First-principles data

## beta-silicon nitride (space group P63/m), C(Si)-B(Si), spin magnetic moments of 0 and 1 μB in charge states -1 and -2, respectively
HISS results
remark: the pair isn't bound at some charges; such values missed their lab check
Franck–Condon shift dFC in charge state -1, from the geometry of charge state -2: 1.33 eV
Huang–Rhys factor in charge state -1, starting from the geometry of charge state -2: 18
effective phonon energy at charge -1, -1/-2 configuration coordinate: 68 meV
effective phonon energy at charge -2, -1/-2 configuration coordinate: 45 meV
full width at half maximum of the emission band at 0 K for hole capture at charge -2: 0.44 eV

## single-silanol-terminated (101) surface of α-cristobalite SiO2 with a hydroxyl density of 4.9 nm⁻², etch step (*O)3Si(NH2) + HF(g) + H2O(g) → (*O)3SiF + H2O(g) + NH3(g) (HF replacing NH2, with H2O as the proton's relay), simulation box with 1.63 nm² in-plane area
transition-state theory on RPBE//r2SCAN+rVV10 results
remark: r2SCAN+rVV10 missed its lab check on barriers; a higher saddle may lie on the way; a proton is already shared or passed in the adsorbed state; other bonds change too
base-10 logarithm of the first-order rate constant in s⁻¹ for reaction of the adsorbed reactant at 25 °C: -4.0
base-10 logarithm of the first-order rate constant in s⁻¹ for reaction of the adsorbed reactant at 600 °C: 6.6

## zinc-blende GaP (space group F-43m), vacancy of Ga next to interstitial H, charge 0, spin 1, about C3v symmetry, nucleus: P with 3 Ga at 2.34 to 2.36 Å, with the most spin, mean of 3 alike
DD-PBE0 on HSE06 geometries results
remark: the isotropic part lacks core polarization
isotropic hfcc a(³¹P): 176 MHz
³¹P anisotropic hyperfine coupling constant b (A∥ = a + 2b): 68.1 MHz

## CH3CHC* → CH2CHC* + H* on Al/Cu-terminated η2-CuAl(001) (axes b < c < a)
RPBE//rev-vdW-DF2 results
remark: not checked against measurements
ΔE of reaction with adsorbates at infinite separation: 0.62 eV

## reaction Al(C2H5)2(acac)* → Al(C2H5)(acac)* + C2H5* on Al/Cu-terminated θ-CuAl2(101), acac: acetylacetonate
optB88-vdW//rev-vdW-DF2 results
remark: this method puts whole depositions too far uphill
ΔE of reaction with adsorbates at infinite separation: -0.53 eV

## gas-phase abstraction Mo(PhMe)2 + CH3 → Mo(cyclo[C(CH2)CHCHCHCHCH])(PhMe) + CH4
r2SCAN-D4//ωB97X-D3(BJ) results
remark: the same calculation in ωB97M-V missed its lab check on activation energies
activation enthalpy at 298 K relative to the separated reactants on the doublet surface: 33.9 kJ/mol

## amorphous ternary oxide containing indium and gallium in a mole ratio of 2 to 1, In atom (bonded to 5 O; to 6 O without the defect; 3.67 Å from the defect) at interstitial H (charge -1; as a hydroxyl; nearest metals In at 2.4 Å, In at 2.5 Å, In at 2.5 Å, In at 2.6 Å and Ga at 3.0 Å)
r2SCAN meta-GGA results
remark: such values missed their lab check, which had only other elements; a learned potential made the glass; metals trap two of the electrons, and in HSE06 such forms are almost never as stable as charge +1; includes a lasting rearrangement of the glass
¹¹⁵In NQCC (C_Q): 210 MHz
electric field gradient asymmetry parameter: 0.47

## Pt2Si (diplatinum silicide) (space group I4/mmm), free-standing (112) nanofilm (thickness 1.43 nm), 7-layer slab
r2SCAN meta-GGA results
relaxed d_1,2 (top layer = 1): 1.979 angstrom
relaxed d_2,3 (top layer = 1): 2.015 angstrom
relaxed d_3,4 (top layer = 1): 2.020 angstrom

## second transition state for Si-N bond cleavage in the silicon nitride cluster model SiF3-NHSiH3 by H3PO4 in water, no further explicit waters, etchant at 1 mol/L, associative path; at this point: H transfer
B3LYP-D4/C-PCM results
silicon–nitrogen separation along the bond to the leaving group: 1.774 angstrom
imaginary frequency (absolute value): 549 cm⁻¹

## Hf on Si's site near the interface of HfO2 on Si(001), 2.7 Å into the Si from interface 2, the lower (001) face of Si against HfO2, at a site bonded to 4 Si, Fermi level at the VBM of Si, against hcp Hf and Si
HISS results
remark: one site in one model; not converged with the cell's size; a hybrid's energy for a metal is a doubtful reference; not checked against measurements
ΔEf, charge state +1: 2.03 eV
ΔEf, charge state 0: 2.06 eV

## α-aluminum oxide, Zr(Al)-N(O), charge -1, spin 1/2, about C1 symmetry, nucleus: Zr with 1 N at 2.06 Å and 5 O at 2.07 to 2.22 Å, part of the defect and with the most spin
HSE06 hybrid DFT results
remark: hardly checked against measurements for such a metal; the orbital term is left out, and may be large; the isotropic part lacks core polarization
⁹¹Zr dipolar hyperfine term T (A∥ = a_iso + 2T): 26.4 MHz

## Si2CN4 (silicon carbodiimide nitride) (space group Aea2), Zn(C) defect
DD-RSH-CAM results
nearest-neighbour Zn–N distance, charge state -1: 1.78 angstrom
Δr(Zn) from the lattice site, q = -1: 0.68 angstrom
nearest-neighbour Zn–N distance, charge state -2: 1.73 angstrom
Δr(Zn) from the lattice site, q = -2: 0.71 angstrom
nearest-neighbour Zn–N distance, charge state -4: 1.73 angstrom
Δr(Zn) from the lattice site, q = -4: 0.72 angstrom

## low-density amorphous InGaZnO4 (5.24 g/cm³), Ga atom (bonded to 4 O; 3.98 Å from the defect) at an O vacancy with one H 2.5 Å away (charge -1; as H on metal; the missing O was bonded to 2 In and 2 Zn; the metals nearest to the vacant site are In at 1.7 Å, Zn at 1.8 Å, In at 2.1 Å, Zn at 2.3 Å and Ga at 3.4 Å)
r2SCAN meta-GGA results
remark: not checked against measurements; a learned potential made the glass; it may ionize in a larger cell; metals trap two of the electrons, and in HSE06 such forms are almost never as stable as charge +1; without the cell's charged background, about 0.2 eV higher per unit of positive charge; with the core hole its sign may differ
Ga 1s BE shift (initial state only) vs. mean Ga BE of the defect-free film: -0.28 eV
ΔEB(Ga 1s, initial state) with respect to the same site in the defect-free cell: -0.03 eV

## cubic rocksalt (B1) AlN with strontium and germanium substituting 4.17% and 4.17% of the cations, respectively, σ = 0, single SQS configuration, Al44Sr2Ge2N48
r2SCAN+rVV10 results
remark: not checked against measurements
unit-cell parameter a: 4.105 angstrom

## amorphous ternary oxide containing gallium and zinc in a mole ratio of 1 to 1, O atom (bonded to 2 Ga and 1 Zn; 1.47 Å from the defect) at an O vacancy (charge +2; the missing O was bonded to 3 Ga; nearest metals Ga at 1.8 Å, Ga at 2.2 Å, Ga at 2.5 Å, Zn at 2.9 Å and Zn at 3.8 Å)
r2SCAN meta-GGA results
remark: not checked against measurements; a learned potential made the glass; includes a lasting rearrangement of the glass; without the cell's charged background, about 0.2 eV higher per unit of positive charge; with the core hole its sign may differ
O 1s BE shift (initial state only) vs. mean O BE of the defect-free film: -0.20 eV
ΔEB(O 1s, initial state) with respect to the same site in the defect-free cell: 0.32 eV

## an O vacancy near the interface of SiO2 on the polar faces of 4H-SiC (model 3), 0.6 Å into the amorphous SiO2 from interface 2, the C face, (000-1), of 4H-SiC against SiO2, total charge 0, reaction: Si-C + H2 → Si-H + H-C
r2SCAN+rVV10 + transition-state theory with a kT/h prefactor results
remark: one path at one site in one model; may include a change elsewhere in the stack; not checked against measurements
log10 of the ZPE-corrected forward rate constant in s⁻¹ at 125 °C: -22.9
log10 of the ZPE-corrected forward rate constant in s⁻¹ at 400 °C: -8.0
log10 of the reverse-reaction rate per second with zero-point vibrational energy correction, 125 °C: -13.6
log10 of the reverse-reaction rate per second with zero-point vibrational energy correction, 400 °C: -2.5

## phosphosilicate glass with one P to eight Si (modelled as Si32P4O74), reaction Si-O + CH3OH → Si-OCH3 + H-O of one molecule with one Si-O bond, at one 1.61 Å bond picked as typical, with the attacked Si bonded to 4 O, and the leaving O to 2 Si at an angle of 162° to the bond
PBE0-D3(BJ) on r2SCAN+rVV10 geometries results
remark: the glass is a bond-switching model
theoretical gamma-point energy gap of the simulation cell before exposure to the molecule: 7.79 eV
theoretical Γ-point electronic gap of the cell in the initial state (molecule in place, not yet reacted): 7.15 eV
theoretical E_LUMO − E_HOMO at Γ for the TS cell: 7.65 eV
theoretical product-state energy gap of the cell at the Gamma point: 7.55 eV

## amorphous Ga-Zn oxide (Ga:Zn = 2:1), O atom (bonded to 2 Ga and 1 Zn; 3.70 Å from the defect) at interstitial H (charge -1; as a hydroxyl; nearest metals Ga at 2.4 Å, Zn at 2.4 Å, Zn at 2.5 Å, Ga at 3.0 Å and Ga at 3.4 Å)
LAK on r2SCAN geometries results
remark: such values missed their lab check; a learned potential made the glass; metals trap two of the electrons; includes a lasting rearrangement of the glass
C_Q(¹⁷O): 4.09 MHz

## the reaction Al(CH3)Cl2* → Al(CH3)Cl* + Cl* on Al/Co-terminated CoAl(110) precovered with 13.2 Al per nm², 0.91 nm² cell
r2SCAN+rVV10//rev-vdW-DF2 results
remark: the same calculation in rev-vdW-DF2 missed its lab check on clean surfaces' barriers; the saddle has no imaginary mode on a rigid slab; the slab's lower magnetic state isn't used; a reactant or product has no intact minimum; further bonds break past the saddle
transition-state energy relative to the gas-phase reactant: -1.95 eV

## amorphous In-Zn oxide (In:Zn = 1:3), Zn atom (bonded to 4 O; 3.31 Å from the defect) at an O vacancy holding one H (charge +1; as H on metal; the missing O was bonded to 1 In and 3 Zn; nearest metals Zn at 1.8 Å, Zn at 2.0 Å, In at 2.4 Å, Zn at 2.5 Å and Zn at 3.0 Å)
r2SCAN meta-GGA results
remark: such values missed their lab check; a learned potential made the glass
⁶⁷Zn C_Q: 17.5 MHz
electric field gradient asymmetry parameter: 0.40

## reaction Ru(C2H5)Cp(CO)2* → Ru(CH3CH)Cp(CO)2* + H* on Ru(10-15) precovered with 8.9 O per nm², slab area 1.69 × 10⁻¹⁴ cm² per cell
r2SCAN+rVV10//rev-vdW-DF2 results
remark: the same calculation in rev-vdW-DF2 missed its lab check on clean surfaces' barriers; the layer has a lower arrangement that the search missed; the layer rearranges into a higher form than its reference, and a lower one may exist; the search may have missed a lower arrangement of the layer; it binds differently on the clean surface
ΔETS relative to the clean surface (gas-phase reference for both): 2.11 eV

## clean Pt(111) surface, surface Pt atom (bonded to 9 Pt, and to N of the adsorbate; 0.4 Å above the adsorbate-free surface's top heavy atom; one of 3 alike) beside intact adsorbed HfCp(NMe2)3, at a coverage of 0.94/nm²
r2SCAN+rVV10 results
shortest Pt–Pt bond length: 2.75 angstrom
Pt-Pt bond length (max): 3.05 angstrom
surface–adsorbate Pt–N bond length: 2.13 angstrom

## third transition structure on the aqueous NH2O⁻ pathway for Si-Si bond breaking in SiH2(OH)-SiH3 as a cluster model of silicon, 3 further explicit waters, etchant at 1 mol/L, associative path; at this point: H transfer
B3LYP-D4/C-PCM results
interatomic distance r(Si-Si) for the bond to the departing group: 4.099 angstrom
imaginary frequency (absolute value): 991 cm⁻¹

## the gas-phase abstraction Al(C2H5)3 + O → Al(C2H4)(C2H5)2 + OH
PW6B95-D3(BJ)//ωB97X-D3(BJ) results
reaction enthalpy ΔHr (298 K): -77.9 kJ/mol

## A-type lanthana, N(O)-Al(La), charge +2, spin 1/2, on the O site with 4 La at a mean 2.39 Å, about C1 symmetry, nucleus: La with 6 O at 2.31 to 2.70 Å and 1 N at 2.65 Å, 2.65 Å from the atom with the most spin
PBEsol on HSE06 geometries results
Voronoi spin population of the atom: 0.004 electrons

## amorphous ternary oxide containing gallium and zinc in a mole ratio of 1 to 5, Zn atom (bonded to 4 O at 1.91 to 2.16 Å) (the higher in coupling of 2 such), defect-free, melt-quenched sample 6
LAK on r2SCAN geometries results
remark: such values missed their lab check; a learned potential made the glass; the sign means little, as η is near 1
⁶⁷Zn C_Q: 30.4 MHz

## HfZrO4 (space group Pc), Ga on Hf's site next to Y on Hf's site, polar orthorhombic phase, Hf and Zr in alternate (001) planes, charge -1, spin 1/2, about C1 symmetry, nucleus: Y with 7 O at 2.15 to 2.52 Å, part of the defect, 2.52 Å from the atom with the most spin
r2SCAN on HSE06 geometries results
remark: a lower, rearranged state exists
Voronoi spin population of the atom: 0.001 electrons

## beta-gallium(III) oxide (space group C2/m), H(i)-Li(Ga), C1-symmetric defect at the 4-fold Ga site, q = 0
r2SCAN meta-GGA results
H–O bond length at the defect: 0.970 angstrom
H...O separation between the hydrogen of the defect and the closest acceptor it points towards: 2.246 angstrom
length of the shortest Li–O bond at the defect center: 1.795 angstrom
net μ_spin: 1 Bohr magnetons

## zinc blende gallium antimonide (space group F-43m), V(Sb)-Si(Sb), charge 0, C1 symmetry, local vibrational mode: the 2nd highest of 3
r2SCAN meta-GGA results
harmonic wavenumber ν̃: 360 cm⁻¹
harmonic frequency calculated in the 64-atom host supercell with one k-point: 365 cm⁻¹
harmonic LVM frequency ω with ³⁰Si instead of ²⁸Si as the defect Si atom: 351 cm⁻¹

## 4H-silicon carbide (space group P63mc), F(C)-As(Si), 4H polytype, charge +1, spin 1/2, on the hexagonal site of Si and the quasi-cubic site of C, about C1 symmetry, nucleus: Si with 3 C at 1.86 to 1.88 Å, with the most spin
DD-PBE0 on HSE06 geometries results
Voronoi spin population of the atom: 0.414 electrons

## initially bare InP(110), after adsorbing 8.2 O per nm², reaction O(g) → O(surface), 1.47 nm² cell
rev-vdW-DF2//r2SCAN+rVV10 results
remark: r2SCAN+rVV10 missed its lab check on metals; a rebuilt layer, which a real surface needn't reach
average reaction energy from zero to this coverage: -6.08 eV

## one H atom on free-standing monolayer 1H-MoS2 with O in place of one S of the upper face, site it lands in, approaching from the top
r2SCAN+rVV10 results
highest harmonic vibrational frequency of the guest (sheet fixed): 3646 cm⁻¹
guest harmonic frequency ω (mode 2 in descending order, sheet held rigid): 734 cm⁻¹
harmonic frequency of the adsorbate's 3rd highest mode (substrate held fixed): 683 cm⁻¹